{"compound": "the reaction CH3C(CH2)CH2* + O* → tmm* + OH* on Mo(111)", "system": "tmm: trimethylenemethane", "method": "harmonic transition-state theory on rev-vdW-DF2", "remark": "this method missed its lab check on barriers", "log10 of the site-normalized forward rate constant in s⁻¹ at unit coverages, 200 °C": 5.2, "log10 of the site-normalized forward rate constant in s⁻¹ at unit coverages, 300 °C": 6.5, "log10 of the site-normalized forward rate constant in s⁻¹ at unit coverages, 400 °C": 7.4, "log10 of the backward rate constant in site⁻¹ s⁻¹ at 300 °C and unit coverages": 8.0}
{"compound": "the reaction CH3OH* → CH3O* + H* on Ru(0001) precovered with 1.3 (EtCp) per nm²", "system": "1.59 nm² cell", "method": "harmonic transition-state theory on rev-vdW-DF2", "remark": "this method missed its lab check on clean surfaces' barriers", "log10 k_fwd (s⁻¹) at 200 °C": 8.8, "log10 k_fwd (s⁻¹) at 300 °C": 9.4, "log10 k_fwd (s⁻¹) at 400 °C": 9.9, "log10 of the backward rate constant in site⁻¹ s⁻¹ at 300 °C and unit coverages": 3.8}